Simulation summary

Q: What does r2SCAN+rVV10 give for initially bare Au(111), after adsorbing 3.4 Cl per nm² (0.87 nm² cell) (remark: from a provisional projection)?
A: The mean Cl-Au ICOHP (added Cl bonded to 3 Au, in an fcc hollow) is -0.94 eV and the mean Cl-Au bond order ICOBI (added Cl bonded to 3 Au, in an fcc hollow) is 0.16.